Simulation summary

crystal	space group	theory	number of electrons in occupied 5d states per La atom	mean energy of the filled lanthanum 5d states measured from the Fermi level [eV]	number of electrons in occupied 4f states per La atom	mean energy of the filled lanthanum 4f states measured from the Fermi level [eV]	number of electrons in occupied 5d states per Au atom	mean energy of the filled gold 5d states measured from the Fermi level [eV]
Au₅La₄Ca	P4/mmm	r2SCAN	2.3	-2.43	0.2	-2.13	9.6	-4.82